Calculated properties

[optPBE-vdW] SnCu2P2 (P-3m1) (remark: doubtful: it includes the strain energy of another functional's geometry): formation enthalpy = 0.0 eV atom⁻¹
[WC] Al3Ni2V(110) slab (P4/mmm), 5.9-Å-thick slab (remark: doubtful): calculated energy gap = 0.0 eV
[PBEsol] Ag3CuV6 (Amm2) (remark: doubtful: it relaxed to a cell whose proportions differ from the given one's by over 8%): mean density of states in a window of roughly ±0.4 eV centred on EF = 0.832 states/eV per atom, ΔE_mix vs. I4/mmm V3Cu2 and I4/mmm V3Ag2 = 26.85 meV per atom
[r2SCAN+D4] Ga3Ag5Sr2 (P-4m2), neutral Sr vacancy (V_Sr), supercell of 30 atoms: mean density of states in a window of roughly ±0.4 eV centred on EF = 0.336 states/eV per atom
[r2SCAN] IrP2 (P21/c), Fe at the Ir position (Fe_Ir), 1 out of 12: substitution energy E_sub = 2.0 eV
[vdW-DF2] AlCuPd2(100) slab (I4/mmm), 10.0-Å-thick slab: WF = 4.6 eV
[PET-OMat-S (machine-learned potential)] PtTa2 (I4/mcm): Voigt–Reuss–Hill shear modulus = 96.01 GPa, E_Hill = 252.7 GPa, second-order elastic constant C11 = 355.2 GPa, second-order elastic constant C12 = 199.0 GPa, second-order elastic constant C13 = 110.8 GPa, second-order elastic constant C33 = 510.5 GPa
[HSE06] PdSr2(100) slab (I4/mcm), 7.4-Å-thick slab: calculated energy gap = 0.0 eV
[r2SCAN] NiIrSr2 (R3m), neutral Sr vacancy (V_Sr) (site 2 of 2), supercell of 28 atoms (remark: doubtful): mean density of states in a window of roughly ±0.4 eV centred on EF = 0.903 states/eV per atom, net μ_spin per cell = 3.623 μ_B
[HSE06] GaInAs2 (Pmc21), neutral Ga vacancy (V_Ga), supercell of 32 atoms: calculated largest gap near EF = 0.620 eV, calculated E_gap (HOMO-LUMO) = 0.000 eV [lab value: undoped Ga0.5In0.5As (alloy, F-43m): band gap 0.75 eV]
[OFR2] TiNb3Hf3C7 (Cm), neutral Nb on the Hf site (Nb_Hf) (site 3 of 3), relative to the pure elements, supercell of 42 atoms (remark: doubtful: it includes the strain energy of another functional's geometry): E_f = 0.9 eV
[HISS] Zr4Hf4C4N (C2/m): calculated energy gap = 0.0 eV
[PBEsol] CuBi2O4(100) slab (I4/mmm), 3.9-Å-thick slab: E_surf = 0.7 J m⁻²
[r2SCAN+rVV10] TiAuAl (F-43m), Hg substituting for Al, 1 in 8: substitution energy E_sub = 1.6 eV
[PBEsol] SrAuBiSe3 (P21/m): volume per atom = 25 Å³ per atom
[LDA] InGa4P5 (R3m), (11-20) surface, 3.9 Å film: IP = 5.6 eV